At the r²SCAN level, Pd_Al (next to 8 Al and 4 Rh) in Rh2Al5 (P6_3/mmc, hexagonal) (1 out of 20) shows an electronic density of states near the Fermi level (within about 0.4 eV) of 0.296 states/eV per atom.
According to HSE06, a slab cut parallel to the (110) plane of SrZrPt2 (ca. 10 Å thick, in the ordered crystal's own setting) has an electron work function of 2.99 eV.
According to r²SCAN+D3(BJ), a 2D sheet of CaSn2S5 (Pmmn, orthorhombic) (3-layer slab) has a mean distance to the closest neighbouring atom of 2.427 Å, a height difference Δz between the highest and lowest atoms of 23.94 Å and an average interlayer distance d of 8.721 Å.
According to PBEsol+DMFT, Mn3Co (Fm-3m, cubic) has a largest lasting magnetic moment of any d shell in the paramagnetic regime of 2.338 μB and a max. d-shell μ_inst of 2.892 μB.
At the TM level, Pd_Zr in Zr3O (P6_322, hexagonal) (1 out of 18) shows an electronic density of states near the Fermi level (within about 0.4 eV) of 0.688 states/eV per atom.
According to BEEF-vdW, ordered PtS0.25SeTe0.75 (Pm, monoclinic) has a ΔEf of -0.32 eV/atom.
According to HISS, a (110) slab of Zr2AgIn (P4/mmm, tetragonal) (t_film = 6.6 Å) (remark: doubtful: it includes the strain energy of another functional's geometry) has a surface energy of 1.50 J/m^2.
At the mBEEF level, Ta3MoGa2C2 (P3m1, trigonal) shows an electronic density of states near the Fermi level (within about 0.4 eV) of 0.402 states/eV per atom.
According to GGA-PBEsol, K2N2F (C2/m, monoclinic) has an incompressibility of 27 GPa.
According to MACE-MPA-0 (machine-learned potential), Y4SiAs2Se (I-4m2, tetragonal) has a lowest q = 0 optical phonon frequency ν_opt (minus sign if imaginary) of 84.83 cm^-1.
At the GGA-PBEsol level, a (001) slab of HfNb2Ge (Cmcm, orthorhombic) (t_film = 6.1 Å) shows an electronic density of states near the Fermi level (within about 0.2 eV) of 1.105 states/eV per atom.
At the GGA-PBEsol level, LaZrSi (P4/nmm, tetragonal) shows a lowest q = 0 optical phonon frequency ν_opt (minus sign if imaginary) of 72.96 cm^-1.
According to MACE-MPA-0 (machine-learned potential), Na2AgI3 (C2/m, monoclinic) has a G_Hill of 7.60 GPa, an E_Hill of 20.03 GPa, a VRH Poisson's ratio of 0.318, a longitudinal sound velocity vl (polycrystalline) of 2.515 km s⁻¹, a S-wave velocity of the polycrystalline material of 1.300 km s⁻¹ and a θD^el of 135.2 K.
According to HSE06, a (101) slab of Ag2In (I4_1/amd, tetragonal) (t_film = 8.2 Å) (remark: doubtful: it includes the strain energy of another functional's geometry) has a surface energy of 0.81 J/m^2.
At the MACE-MPA-0 (machine-learned potential) level, Co_Nb (site 2 of 2) in NbSe2 (P6_3/mmc, hexagonal) (1 out of 12) (remark: doubtful: it includes the strain energy of another functional's geometry) shows a ΔE_sub of 2.38 eV.
According to TM, ordered Zr0.5Ti0.5Sb (P2_1, monoclinic) has an electronic density of states near the Fermi level (within about 0.4 eV) of 0.556 states/eV per atom.